First-principles data

When Mn3Pt2 (P4/mmm) (-1% uniaxial strain along [100]) is calculated with r²SCAN (remark: not the ground state; doubtful), the lowest q = 0 optical phonon frequency ν_opt (minus sign if imaginary) is 51.08 cm-1.

We ran GGA-PBEsol on D1a Ni4W (uniaxial strain ε = -1% along [100]) and found that its lowest q = 0 optical phonon frequency ν_opt (minus sign if imaginary) is 182.2 cm-1.

When anhydrous oxalic acid (C2H2O4) (P2_1/c) is calculated with HSE06+D3(BJ), the lowest q = 0 optical phonon frequency ν_opt (minus sign if imaginary) is 59.59 cm-1.

When CuRu2Nb (P4/mmm) is calculated with PET-OMat-S (machine-learned potential), the lowest q = 0 optical phonon frequency ν_opt (minus sign if imaginary) is 131.7 cm-1.

When Zn6Au2CuNb3 (Cmmm) (uniaxial strain ε = -2.4% along [010]) is calculated with r²SCAN, the lowest q = 0 optical phonon frequency ν_opt (minus sign if imaginary) is 45.80 cm-1.

When hexagonal close-packed lutecium (+2% equibiaxial strain in (11-20)) is calculated with PET-OMat-S (machine-learned potential), the lowest q = 0 optical phonon frequency ν_opt (minus sign if imaginary) is 64.58 cm-1.

When InNaCs2H6 (Fm-3m) (pressurized to 1.5 GPa) is calculated with r²SCAN, the lowest q = 0 optical phonon frequency ν_opt (minus sign if imaginary) is 81.09 cm-1, the average ε_∞ is 3.712, the long-wavelength index of refraction (isotropic average) is 1.927 and the optical anisotropy Δn (n_e − n_o) is 0.000.

When Ga6InP7 (Imm2) (+2.4% biaxial (001) strain at constant perpendicular cell length) is calculated with r²SCAN, the lowest q = 0 optical phonon frequency ν_opt (minus sign if imaginary) is 62.48 cm-1.

We ran HSE on Ba2ZnAgN (P4/mmm) and found that its lowest q = 0 optical phonon frequency ν_opt (minus sign if imaginary) is 45.25 cm-1.

We ran MACE-MPA-0 (machine-learned potential) on GaCdZr4 (I422) (ε = +2% along [110], all other strain components zero) and found that its lowest q = 0 optical phonon frequency ν_opt (minus sign if imaginary) is 44.64 cm-1.

When Sn2ZrHfS8 (I-4m2) is calculated with GGA-PBEsol, the lowest q = 0 optical phonon frequency ν_opt (minus sign if imaginary) is -59.28 cm-1.

When CsCl2 (C2/m) is calculated with HSE, the lowest q = 0 optical phonon frequency ν_opt (minus sign if imaginary) is 22.39 cm-1.

We ran r²SCAN on CdGaAlSSe3 (P1) (-2% biaxial strain in the (001) plane) and found that its lowest q = 0 optical phonon frequency ν_opt (minus sign if imaginary) is 66.21 cm-1.

When anatase HfO2 (I41/amd) is calculated with optB88-vdW, the lowest q = 0 optical phonon frequency ν_opt (minus sign if imaginary) is 114.5 cm-1.

When ScRbO2 (P6_3/mmc) (pressurized to 3 GPa) is calculated with PET-OMAD-S (machine-learned potential), the lowest q = 0 optical phonon frequency ν_opt (minus sign if imaginary) is 72.74 cm-1.

We ran GGA-PBEsol on ordered GaP0.75As0.25 (P3m1) (+1% biaxial (11-20) strain at constant perpendicular cell length) and found that its lowest q = 0 optical phonon frequency ν_opt (minus sign if imaginary) is 55.33 cm-1.

We ran r²SCAN on Ga2InBSb3P (Cm) (+2% equibiaxial strain in (010)) and found that its lowest q = 0 optical phonon frequency ν_opt (minus sign if imaginary) is 40.61 cm-1.

When V6PtIn (Pm-3) is calculated with MACE-MPA-0 (machine-learned potential), the lowest q = 0 optical phonon frequency ν_opt (minus sign if imaginary) is 73.13 cm-1.

We ran r²SCAN on Ni5Mo (Cmmm) and found that its lowest q = 0 optical phonon frequency ν_opt (minus sign if imaginary) is 168.3 cm-1.

We ran GGA-PBEsol on zinc metavanadate (ZnV2O6) (C2) (-1.5% equibiaxial strain in (100)) and found that its lowest q = 0 optical phonon frequency ν_opt (minus sign if imaginary) is 26.65 cm-1, its average ε_∞ is 5.214 and its long-wavelength index of refraction (isotropic average) is 2.284.

When CdSrK2Cl6 (Fm-3m) is calculated with GGA-PBEsol, the lowest q = 0 optical phonon frequency ν_opt (minus sign if imaginary) is -66.54 cm-1, the average ε_∞ is 2.768, the long-wavelength index of refraction (isotropic average) is 1.664 and the optical anisotropy Δn (n_e − n_o) is 0.000.

We ran HSE on C49 titanium disilicide (Cmcm) (uniaxial strain ε = +1.5% along [001]) and found that its lowest q = 0 optical phonon frequency ν_opt (minus sign if imaginary) is 202.4 cm-1.

We ran GGA-PBEsol on Ag7Co (I4/mmm) (fixed CoPd7 cell) and found that its lowest q = 0 optical phonon frequency ν_opt (minus sign if imaginary) is 109.6 cm-1.

We ran PET-OMat-S (machine-learned potential) on MoLiNa2F6 (Fm-3m) and found that its lowest q = 0 optical phonon frequency ν_opt (minus sign if imaginary) is -129.6 cm-1.